{"formula": "intermediate formed when RhCl3 undergoes gas-phase ligand exchange with Al(CH3)3 to yield Rh(CH3)Cl2 and Al(CH3)2Cl", "case": "singlet state, off-pathway, with both old and new bonds present", "xc": "ωB97X-D3(BJ)", "Rh-Al distance (additional bond between the two reactants) [Å]": 2.34, "Rh-Al Mayer bond order (additional bond between the two reactants)": 0.42, "Rh-C distance (additional bond between the two reactants) [Å]": 2.25, "Rh-C Mayer bond order (additional bond between the two reactants)": 0.56, "total Hirshfeld charge on the first reactant's atoms [e]": -0.20}